Computed values

tetragonal MgCd$_2$Se$_3$ (I$\bar{4}$m2) | LDA | computed VBM–CBM gap 1.0 eV
Heusler LiAg$_2$In, [111] axis strained uniaxially by -1% | SCAN | computed VBM–CBM gap 0.0 eV